Within hybrid DFT (HSE06), cubic TiIrZnAl (F-43m) (-3% strain along the [111] axis, no transverse cell relaxation) is found to have a calculated Eg^dir of 1.475 eV.
monoclinic BaTeF6 (C2/m) was studied in DD-RSH-CAM, where its calculated Eg^dir equals 8.673 eV.
Within hybrid DFT (HSE06), InAl2GaAs2Sb2 (Pm) (+1.5% biaxial strain in the (010) plane) is found to have a calculated Eg^dir of 0.612 eV, an E(ε) − E(0) of 4.787 meV atom⁻¹ and a mean in-plane normal stress in the tension-positive convention of 1.850 GPa.
Within DD-RSH-CAM, tetragonal GeS2 (germanium(IV) sulfide) (P42/nmc) (shear strain of +2.4% between the [100] and [001] directions) is found to have a calculated Eg^dir of 2.937 eV.
rhombohedral Mg4ZnS2Te3 (R3m) was studied in PBE0, where its calculated Eg^dir equals 2.858 eV.
rhombohedral SrI2 (strontium diiodide) (R-3m) was studied in hybrid DFT (HSE06), where its calculated Eg^dir equals 4.926 eV.
Within DD-r2SCANH, cubic SrPbF6 (strontium hexafluoroplumbate(IV)) (Fm-3m) is found to have a calculated Eg^dir of 10.46 eV.
Within CAM-B3LYP, rhombohedral LiNi2IO6 (R3) is found to have a calculated Eg^dir of 7.005 eV, a G_Hill of 60.42 GPa, a VRH-averaged elastic modulus E of 153.1 GPa, a c11 of 242.5 GPa, a c12 of 93.05 GPa and a c13 of 42.25 GPa.
Within hybrid DFT (HSE06), orthorhombic B5N3PAs (Imm2) (shear strain of +0.75% between the [001] and [100] directions) is found to have a calculated Eg^dir of 1.197 eV, an E(ε) − E(0) of 0.375 meV atom⁻¹ and a shear stress τ of 1.949 GPa.
orthorhombic IrAsTe (Pmn21) was studied in r2SCAN-L (remark: doubtful: the gap is so narrow that the bands may be crossed or inverted), where its calculated Eg^dir equals 1.335 eV.
Within hybrid DFT (HSE06), rhombohedral ordered Cd0.5Hg0.5Se (R3m) is found to have a calculated Eg^dir of 0.518 eV.
rhombohedral Zn2Ga2O5 (R3m) ((10-10)-plane biaxial strain: +3%) was studied in hybrid DFT (HSE06), where its calculated Eg^dir equals 2.725 eV, its E(ε) − E(0) equals 14.12 meV atom⁻¹ and its mean in-plane normal stress in the tension-positive convention equals 6.835 GPa.
When Ag2S (monoclinic, P21/c) is measured, the band gap is 1.0 eV. orthorhombic Ag2S (silver(I) sulfide) (Cmcm) was studied in r2SCAN-L, where its calculated Eg^dir equals 1.550 eV.
Within hybrid DFT (HSE06), LiAgSe (F-43m) is found to have a calculated Eg^dir of 0.529 eV.
Within PBEsol+SOC, Cs2AuH5 (I4mm) is found to have a calculated Eg^dir of 1.425 eV.
orthorhombic LaSbS2F2 (Pmn21) (+2.25% biaxial strain parallel to (001), zero out-of-plane strain) was studied in mBJ, where its calculated Eg^dir equals 2.376 eV.